{"formula": "one Mn atom on free-standing monolayer 1T-PtSe2 with one Se vacancy in the upper face", "xc": "HSE06+rVV10 on r2SCAN+rVV10 geometries", "remark": "the same calculation in r2SCAN+rVV10 missed its lab check; the top is a crossing of two electronic states", "energy relative to the free atom (at the transition state for passing through) [eV]": -1.97, "energy relative to an adatom on the pristine sheet (at the transition state for passing through) [eV]": -0.22}
{"formula": "V (single atom) / free-standing pristine 1L 1H-WS₂", "xc": "HSE06+rVV10 on r2SCAN+rVV10 geometries", "remark": "the same calculation in r2SCAN+rVV10 missed its lab check", "energy relative to the free atom (at the transition state for passing through) [eV]": 1.73}